When Ba3ZrHf2O9 (space group P4/mmm) is calculated with MACE-MPA-0 (machine-learned potential), the C$_{44}$ is 85.34 GPa, the ν$_{VRH}$ is 0.252, the aggregate compressional wave velocity V$_P$ is 6.156 km s⁻¹, the aggregate shear-wave velocity V$_S$ is 3.546 km s⁻¹ and the elastic Debye temperature θ$_D$ is 474.7 K. When antifluorite Na$_2$O ([001], [110] shear strain component = +4.5%) is calculated with HSE06@PBE, the calculated direct band gap is 3.465 eV. We ran DFT-PBE on SrAl$_6$ZrO$_{12}$ (space group #5) (biaxial ε$_∥$ = -2%, (100) plane) and found that its volume per atom is 12.2 Å³ per atom. Experimentally, ScAlO3 (orthorhombic perovskite, Pnma) has a bulk modulus of 232 GPa (298 K). We ran MACE-MPA-0 (machine-learned potential) on ScAlO$_3$ (space group #221) and found that its bulk modulus B is 216 GPa. We ran DFT-PBEsol on TiTaWSi$_6$ (space group #3) (+3% [001] uniaxial strain) and found that its DOS near E$_F$ (about ±0.2 eV) is 0.351 states/eV per atom, its E(ε) − E(0) is 13.04 meV atom⁻¹ and its σ (uniaxial, tension positive) is 9.896 GPa. We ran DFT-PBE on V$_2$Cu$_2$Al$_3$Ge$_5$ (space group #63) and found that its formation energy is -0.06 eV atom⁻¹. When Na$_4$Mn$_4$PAs$_3$ (space group #99) (ε$_{biax}$ = +1.6% in the (100) plane, all other strains zero) is calculated with DFT (LDA), the magnetization M is 0.00 μ_B/atom. We ran r²SCAN+rVV10 on GaBN$_2$ (space group #39) and found that its ρ$_{calc}$ is 4.232 g/cm³, its ⟨d$_{NN}$⟩ is 1.552 Å, its cell parameter a is 5.811 Å, its lattice constant b is 6.116 Å, its unit cell dimension c is 4.792 Å and its mean distance d$_{avg}$ of the 3 nearest atoms from the Ga site is 1.838 Å.